Simulation summary

Calculations on Mg2SnSiN4 in I-42m (-0.5% uniaxial strain along [001]) with r2SCAN yield a volume of 12.0 Å³ per atom.